Calculated properties

r2SCAN+D3(BJ) predicts that C12H12N2Te2 (P-1) (P = 2 GPa) has a direction-averaged hole mass mh (harmonic mean) of 0.927 m0.

HSE06 gives GaAlP2Te4Se4 (P1) (+1% uniaxial deformation along [100]) a calculated minimum vertical band gap of 1.504 eV, an energy relative to the unstrained structure of 0.391 meV atom⁻¹ and a uniaxial stress σ (positive in tension) of 0.411 GPa.